Computed values

At the r2SCAN with half a core hole level, an O atom (neighbours Ga at 1.86 Å (which has 4 O), Ga at 1.87 Å (4 O), In at 2.23 Å (5 O)) in amorphous InGaZnO4 of low density (5.24 g/cm³) (defect-free, quenched sample 3, 1 eV broadening, energy scale calibrated to ZnO's measured peak) (remark: not checked against measurements; a learned potential made the glass) shows a peak cross-section of the O K-edge absorption (the only peak) of 1.56 Mb.